Calculations on the transition state for the gas-phase protolysis reaction CrO2Cl2 + HI → CrO2ClI + HCl (singlet reaction channel) with ωB97X-D3(BJ) yield a Cr-Cl distance (breaking bond) of 2.32 Å, a Cr-Cl Mayer bond order (breaking bond) of 0.76, a H-I distance (breaking bond) of 1.73 Å, a H-I Mayer bond order (breaking bond) of 0.68, a Cr-I distance (forming bond) of 2.80 Å and a Cr-I Mayer bond order (forming bond) of 0.66.

Calculations on an O atom (neighbours Ga at 1.84 Å (which has 4 O), Ga at 1.98 Å (5 O), In at 2.14 Å (6 O); 2.47 Å from the defect) at interstitial H (charge -1; as H on metal; nearest metals Ga at 1.8 Å, In at 1.9 Å, Zn at 3.0 Å, In at 3.4 Å and In at 3.4 Å) in amorphous indium gallium zinc oxide with an atomic ratio of In:Ga:Zn = 3:1:1 with HSE06 ΔSCF on r²SCAN geometries (remark: not checked against measurements; a learned potential made the glass; usually not the lowest form at this charge; without the cell's charged background, about 0.2 eV higher per unit of positive charge) yield a core-level O 1s binding-energy shift (relative to its element's mean in the defect-free film) of -0.09 eV.

Calculations on the etch step Cl2(g) → Cl (on a further Ge) + Cl (on a further Ge), with the surface's Ge-Ge and Ge-Ge parted, and Ge-H formed (the first reaction of Cl2 near the Ge-Ge back bond of (*Ge)GeCl3; once the site has reacted with 2 HCl) on Ge(111), with one H on each top Ge atom (1.25 nm² cell) with rev-vdW-DF2//r²SCAN+rVV10 (remark: not checked against measurements) yield an adsorption energy before reaction (negative if bound) of -0.33 eV and a reaction energy (from the separated reactants to the product) of -0.95 eV.

With r²SCAN molecular dynamics, we obtain for a PKA on the Ga sublattice of ordered In0.5Ga0.5As (CuAu-ordered zinc blende, PKA bonded to 4 As, 144-atom supercell, 0 K, recoil ≈3° off [-1-1-1], 68° from the nearest bond direction, impact parameter 2.2 Å to the In atom 3.5 Å ahead) a greatest kinetic energy of any other atom (after a recoil of 6.91 eV) of 1.9 eV, a greatest kinetic energy of any other atom (after a recoil of 7.57 eV) of 0.2 eV and a greatest kinetic energy of any other atom (after a recoil of 8.29 eV) of 0.3 eV.

Calculations on gaseous Sn(CH2Ph)Cl3 (name: (benzyl)trichlorotin) with G0W0@ωB97X-D3(BJ)//ωB97X-D3(BJ) yield a binding energy of occupied level 1 (counted from the highest, with levels of like energy grouped) of 9.1 eV.

With RPBE on rescaled r²SCAN geometries, we obtain for an added carbon atom in amorphous Ti35Al15N50 (in one cell, at the most stable site, with nearby atoms Al 1.91, Ti 2.04, Ti 2.07, Ti 2.14, Ti 2.32 Å away, without zero-point energy) (remark: not checked against measurements; a site's energy may be too low, if the glass itself settled; a most stable site has a host atom moved to another place, and a lower one may have been missed; a learned potential made the glass) a solution energy at the most stable site (per atom, from diamond) of -0.25 eV.

Calculations on an O atom (bonded to 2 In and 1 Ga; 2.75 Å from the defect) at interstitial H (charge -1; as a hydroxyl; nearest metals In at 2.6 Å, In at 2.6 Å, Ga at 2.8 Å, Ga at 2.9 Å and In at 2.9 Å) in amorphous InGaO_x (In/Ga = 2/1) with r²SCAN (remark: such values missed their lab check; a learned potential made the glass; it may ionize in a larger cell; metals trap two of the electrons, and in HSE06 such forms are almost never as stable as charge +1; includes a lasting rearrangement of the glass) yield a quadrupole coupling C_Q of ¹⁷O of 4.96 MHz and a field-gradient asymmetry η of 0.87.

With rev-vdW-DF2, we obtain for the reaction MoH2Cp2* + H* → MoH2(Cp)* + CpH* on Mo(111) (remark: the saddle is only one stage's, and another may be higher; the barrier may be far too high, as the path may not begin at the reactant's lowest pose; DFT didn't follow the whole path) a Mo-C distance in the transition state (breaking bond) of 2.60 Å, a C-H distance in the transition state (forming bond) of 1.25 Å, a magnitude of the transition state's imaginary frequency (rigid slab) of 292 cm-1, a net Bader charge on the adsorbate in the transition state of -1.78 e and a zero-point correction to the forward barrier of -0.04 eV.

Calculations on Mo(PF3)4* dissociation to Mo(PF3)3* + PF3* on Mo5Si3(110)-Si with optB88-vdW//rev-vdW-DF2 (remark: this method puts whole depositions too far uphill) yield a reaction energy (each species adsorbed separately) of -0.86 eV.

Calculations on the reaction of [Cd(C3H4N2)(H2O)5]²⁺ with C3H4N2 in water to give [Cd(C3H4N2)2(H2O)4]²⁺ and H2O (ligand, in any protonation state: pyrazole) with ωB97M-V/SMD//B3LYP-D4 with no outer waters (remark: this method missed its lab check; the method's mean absolute error on like measurements is 9.3 log units) yield a log10 of the binding constant at 25 °C of 1.7 and a standard Gibbs energy of reaction at 25 °C of -9.7 kJ/mol.

Calculations on the cleavage of the Ta–O bond by aqueous OH⁻ in the TaO(OH)2-OTaO(OH)2 cluster model of Ta2O5 (1 M etchant, +4 explicit H2O, hydrolytic cleavage) with r²SCAN-D4/SMD//B3LYP-D4 (remark: this method missed its lab check; includes the metal's uptake of water; the metal may hold too few waters; forms with a further bridge, which can be much lower, were left out) yield a Gibbs energy of the reactant complex relative to the separated reactants (25 °C) of -142.9 kJ/mol, a Gibbs energy of the transition state relative to the separated reactants (Ta-O breaks, 25 °C) of -86.5 kJ/mol and a Gibbs energy of the product complex relative to the separated reactants (25 °C) of -112.2 kJ/mol.

Calculations on tetragonal (P42/nmc) Hf0.5Zr0.5O2 with Zn on 6.25% of the cation sites and W on 6.25% of the cation sites (stress-free, one quasi-random Hf14Zr14Zn2W2O64 cell) with r²SCAN+rVV10 yield an effective coordination number of W of 5.4, a mean bond length of W of 1.910 Å, an effective coordination number of O of 3.0 and a mean bond length of O of 2.098 Å.

With RPBE//rev-vdW-DF2, we obtain for the reaction Al(C2H5)2(EtCp)* → Al(C2H5)(EtCp)* + C2H5* on Al-terminated Ni2Al3(10-11) an energy of the transition state relative to the gas-phase reactant of 0.35 eV.

Calculations on the gas-phase dissociative electron attachment e⁻ + HfCl3(NSi2H6) → HfCl3 + NSi2H6⁻ with CCSD(T)//ωB97X-D3(BJ) (remark: not checked against measurements) yield a thermochemical threshold energy at 0 K of 2.05 eV.

Calculations on an H atom (of a hydroxyl; nearest O at 0.991 and 1.74 Å; its O has In at 2.14 Å (which has 6 O), In at 2.16 Å (5 O)) at interstitial H (charge -1; as a hydroxyl; nearest metals Ga at 2.4 Å, In at 2.4 Å, In at 2.5 Å, In at 2.7 Å and In at 3.5 Å) in amorphous InGaO_x (In/Ga = 3/1) with HSE06 on r²SCAN geometries (remark: such values missed their lab check, which had only other elements; a learned potential made the glass; metals trap two of the electrons, and in HSE06 such forms are almost never as stable as charge +1; includes a lasting rearrangement of the glass) yield a quadrupole coupling C_Q of ²H of 0.216 MHz and a field-gradient asymmetry η of 0.09.

Calculations on one Kr atom in amorphous Ga2O3 (at one cell's lowest site, centred 1.38 Å from the nearest atom of the undisturbed glass, closest contact Kr to O 2.78 Å) with rev-vdW-DF2 on r²SCAN+rVV10 geometries (remark: not checked against measurements; a learned potential made the glass; bonds of the glass change) yield a solution energy (from the free gas, negative if bound) of 1.08 eV.

Calculations on the loss of fluorine from Al(CH3CH(CH2)CH3)3F* to form Al(CH3CH(CH2)CH3)3* and F* on aluminum-terminated RuAl(100) with harmonic transition-state theory on optB88-vdW//rev-vdW-DF2 (remark: the same calculation in rev-vdW-DF2 missed its lab check on barriers; only an estimate, as no saddle converged) yield a log10 of the backward rate constant in s⁻¹ (300 °C, per site at unit coverages) of 2.3.

With r²SCAN, we obtain for the complex formed by an oxygen-for-phosphorus substitution and an oxygen-for-phosphorus substitution (O_P–O_P) in gallium phosphide GaP (charge +2, C2v symmetry, local vibrational mode: the 6th highest of 6 found about its light atoms, shared by the defect's O and O, in a phonon gap) a share of the mode's kinetic energy (on the other of the defect's two O) of 0.29, a share of the mode's kinetic energy (on one of the defect's two O) of 0.29, a share of the mode's kinetic energy (on a Ga 1.99 Å from the defect's O) of 0.15, a share of the mode's kinetic energy (on a Ga 2.03 Å from the defect's O, the highest in share of 4 such) of 0.03, a share of the mode's kinetic energy (on a Ga 2.03 Å from the defect's O, the 2nd highest in share of 4 such) of 0.03 and a share of the mode's kinetic energy (on a Ga 2.03 Å from the defect's O, the 3rd highest in share of 4 such) of 0.03.

With PBEsol, we obtain for the band of the symmetric Ru-F stretch of F bonded to three Ru (3 modes per cell) at the reacting site after the step WF4* → WF3* + F* (earlier: WF6 dissociates at its bond to F, then the fragment gives F to the face) on pristine Ru(0001) slab (1.0 nm² per periodic cell) (remark: not checked against measurements; the product may have lower forms) an infrared intensity (per cell, field normal to the surface) of 13 km/mol.

Calculations on a surface Cu atom (bonded to 7 Cu, and to C of the adsorbate; 0.1 Å above the adsorbate-free surface's top heavy atom; Cu-Cu 2.48 to 2.53 Å, Cu-adsorbate C 1.82 Å) beside the adsorbed product of the step CoCp(CO)2 → Co(C5H5)(CO)* + CO* on pristine copper (110) substrate (surface coverage 0.93 nm⁻²) with r²SCAN ΔSCF on r²SCAN+rVV10 geometries (remark: its lab check passed, but had no case like this; the product may have lower forms) yield a core-level Cu 2p3/2 binding energy (from the Fermi level, calibrated to one measured line) of 933.35 eV, a core-level Cu 2p3/2 binding-energy shift (relative to the substrate's own line) of 0.54 eV, an initial-state part of the Cu 2p3/2 shift (relative to the substrate's own line) of 0.78 eV and a final-state (screening) part of the Cu 2p3/2 shift (relative to the substrate's own line) of -0.24 eV.

With TASK on r²SCAN geometries, we obtain for SnO2 (P42/mnm) with Te on 4.17% of the Sn sites (1.1×10²¹ cm⁻³) (periodic array of neutral dopants, at the undoped r2SCAN lattice, no spin-orbit coupling) (remark: not checked against measurements) a mean energy of the Te p level in the conduction band (above the valence band edge) of 5.90 eV, a bottom of the Te p level in the conduction band (above the valence band edge) of 5.64 eV, a top of the Te p level in the conduction band (above the valence band edge) of 6.27 eV, a filling of the Te p level in the conduction band of 0.0 % and a share on Te of the Te p level in the conduction band of 39 %.

Calculations on V_O near the Si2N2O/Si(001) interface (at a depth of 2.7 Å in amorphous Si2N2O from interface 1, 2-fold coordinated by Si) with HSE06 (remark: one site in one model; the defect moves or rebonds away from this site) yield a net spin moment (charge state 0) of 0.00 μB and a shortest distance across the vacancy, Si-Si (charge state 0) of 2.41 Å.

With HSE06-D3(BJ) on r²SCAN+rVV10 geometries, we obtain for one Xe atom on free-standing monolayer h-BN with a 13-atom hole (the three rings about one B) whose 9 rim atoms each carry one H (remark: r2SCAN+rVV10 missed its lab check on the few such cases measured; partly strain, at r2SCAN+rVV10's lattice constant; only a gas that has settled in a well meets a barrier) an energy relative to the free gas (at the transition state for passing through) of -0.146 eV.

With r²SCAN+rVV10, we obtain for the reaction O-SiH(NMe2)2* + NH3 → O-Si(NH2)(NMe2)2* + H2 (co-reactant's ligand exchange; following O-H* + SiH(NMe2)3 → O-SiH(NMe2)2* + HNMe2; the grafted Si is bonded to one O of the surface) on SiO2(101) (α-cristobalite, 4.9 single silanols/nm²) (A_cell = 1.63 nm²) a Si-N distance at the transition state (a bond that the reaction forms) of 1.89 Å, a H-O distance at the transition state (a bond that the reaction forms) of 1.54 Å, a H-H distance at the transition state (a bond that the reaction forms) of 0.89 Å, a N-H distance at the transition state (a bond that the reaction breaks) of 1.07 Å, a O-H distance at the transition state (a bond that the reaction breaks) of 1.34 Å and a Si-H distance at the transition state (a bond that the reaction breaks) of 1.82 Å.

Calculations on the reaction Si-O + HCl → Si-Cl + H-O of one molecule with one Si-O bond in borosilicate glass with four B to 15 Si (modelled as Si30B8O72) (at one 1.62 Å bond picked as typical, with the attacked Si bonded to 4 O, and the leaving O to 2 Si at an angle of 130° to the bond, before the molecule comes) with r²SCAN+rVV10 (remark: the glass is a bond-switching model) yield a Bader charge of the attacked Si of 3.27 e and a Bader charge of the leaving O of -1.63 e.

Calculations on the aqueous oxidation of the Si-B bond of SiH2(OH)-BH3⁻ (a cluster model of boron-doped silicon) by H2O2 with F⁻ (3 further explicit waters, etchant at 1 mol/L, its parts already together, one-step oxidation) with ωB97M-V/SMD//B3LYP-D4 (remark: this method missed its lab check; continuum solvation is poor at so high a charge) yield a gas-phase electronic part of the Gibbs energy barrier at 25 °C of 343.9 kJ/mol, a continuum solvation part of the Gibbs energy barrier at 25 °C of -254.8 kJ/mol, a zero-point part of the Gibbs energy barrier at 25 °C of -3.7 kJ/mol, a thermal enthalpy part of the Gibbs energy barrier at 25 °C of -0.1 kJ/mol and an entropic (-TΔS) part of the Gibbs energy barrier at 25 °C of 47.9 kJ/mol.

Calculations on the reaction SiH4(g) → SiH3* + H* (dissociative adsorption) at two top atoms that face each other across a trough (bare Si and bare Si) on otherwise H-covered Si(110) (1.25 nm² cell) with rev-vdW-DF2//r²SCAN+rVV10 (remark: r2SCAN+rVV10 missed its lab check on barriers; a barrierless path may exist) yield an activation barrier (from the adsorbed state) of 0.05 eV, a transition-state energy (relative to the separated reactants) of -0.13 eV, a reverse barrier of 2.21 eV and an overall barrier (largest rise from any state to a later one) of 0.05 eV.

Calculations on a tellurium-for-oxygen substitution (Te_O) in bixbyite In2O3 (space group Ia-3) (charge +1, spin 1/2, about C1 symmetry, nucleus: In with 6 O at 2.12 to 2.25 Å, 4.24 Å from the atom with the most spin) with HSE06 (remark: this charge is never the stable one; the isotropic part lacks core polarization) yield an isotropic ¹¹⁵In hyperfine coupling a of 85.3 MHz and an axial ¹¹⁵In hyperfine coupling b (A∥ = a + 2b) of 6.04 MHz.

With PBEsol on r²SCAN geometries, we obtain for Bi on N's site in MoN (space group Pnma) (rich limits set by the pure elements or spontaneous vacancies, ignoring other compounds) (remark: not checked against measurements; the perfect host can distort, which makes this less sure) a solution energy (Mo-rich, Bi from bulk Bi) of 9.67 eV and a solution energy (N-rich, Bi from bulk Bi) of 10.74 eV.

Calculations on the Al/Ni-terminated NiAl(110) surface covered by a layer of N atoms (5.7 nitrogen atoms per square nanometer) with rev-vdW-DF2 (remark: this method missed its lab check on pure metals) yield a mean adsorption energy per N atom (N taken from gaseous NH3 minus 3/2 H2, negative if exothermic) of 0.66 eV.

With transition-state theory on r²SCAN+rVV10 with PBEsol's prefactor, we obtain for a lone Zr adatom on stepped Rh(111) at the B step (triangular microfacet) (remark: this method missed its lab check on barriers; the slab's magnetism may be an artefact; the prefactor is assumed, and may be tenfold off) a rate per path of descending the step by exchange (25 °C) of 9.6e+07 s⁻¹, a rate per path of descending the step by exchange (100 °C) of 7.2e+08 s⁻¹, a rate per path of descending the step by exchange (250 °C) of 7.2e+09 s⁻¹ and a rate per path of descending the step by exchange (400 °C) of 2.6e+10 s⁻¹.

With HSE06, we obtain for Y on Al's site next to Zr on Al's site in wurtzite AlN (space group P63mc) (charge 0, spin 1/2, about Cs symmetry, nucleus: Al with 4 N at 1.82 to 1.91 Å, 3.29 Å from the atom with the most spin, mean of 2 alike) (remark: the isotropic part lacks core polarization) a principal ²⁷Al hyperfine value (smallest in size) of 2.41 MHz, a principal ²⁷Al hyperfine value (middle in size) of 3.12 MHz and a principal ²⁷Al hyperfine value (largest in size) of 5.57 MHz.